DFT results

Within r2SCAN meta-GGA, ZnScGaZrN4 [P3m1] is found to have a total magnetic moment per atom of 0.0 μB per atom.
Within r2SCAN meta-GGA, ErFe₃N₄ [No. 8] is found to have a density ρ of 6.88 g cm⁻³, an energy relative to competing phases of 84 meV atom⁻¹ and a total density of states (TDOS) at EF of 0.18 per eV per atom.